Simulation summary

* ordered Nb₀.₅Ta₁.₅Si (Fmm2, #42): PBEsol+DMFT maximum long-time d-shell magnetic moment in the paramagnetic phase 0.077 Bohr magnetons, instantaneous d-shell moment (maximum over sites) 1.723 Bohr magnetons, quasiparticle mass enhancement 1.026
* ilmenite-type lithium niobate, biaxially strained by +1% in the (0001) plane: PBEsol+DMFT maximum long-time d-shell magnetic moment in the paramagnetic phase 0.000 Bohr magnetons, instantaneous d-shell moment (maximum over sites) 1.365 Bohr magnetons
* Mn3ZnS2Te2 (Pm), +1.2% shear strain between [001] and [010]: PBEsol+DMFT maximum long-time d-shell magnetic moment in the paramagnetic phase 4.825 Bohr magnetons, instantaneous d-shell moment (maximum over sites) 4.843 Bohr magnetons
* Fe3MgSn2 (P6/mmm): PBEsol+DMFT maximum long-time d-shell magnetic moment in the paramagnetic phase 1.607 Bohr magnetons, instantaneous d-shell moment (maximum over sites) 2.181 Bohr magnetons, quasiparticle mass enhancement 4.200
* MgMn₂Se₂Te (Imm2, #44), using the MgZn₂Se₂Te cell parameters: PBEsol+DMFT maximum long-time d-shell magnetic moment in the paramagnetic phase 4.797 Bohr magnetons, instantaneous d-shell moment (maximum over sites) 4.818 Bohr magnetons
* HfNb₂TaC₄ (Pmmm, #47): PBEsol+DMFT maximum long-time d-shell magnetic moment in the paramagnetic phase 0.026 Bohr magnetons, instantaneous d-shell moment (maximum over sites) 1.650 Bohr magnetons, quasiparticle mass enhancement 1.036
* Pd₃Ag₂Sn (P2/m, #10): PBEsol+DMFT maximum long-time d-shell magnetic moment in the paramagnetic phase 0.010 Bohr magnetons, instantaneous d-shell moment (maximum over sites) 0.644 Bohr magnetons, quasiparticle mass enhancement 1.015
* TaRuPt4 (F-43m), on the lattice of TaRuNi4: PBEsol+DMFT maximum long-time d-shell magnetic moment in the paramagnetic phase 0.317 Bohr magnetons, instantaneous d-shell moment (maximum over sites) 1.487 Bohr magnetons, quasiparticle mass enhancement 1.204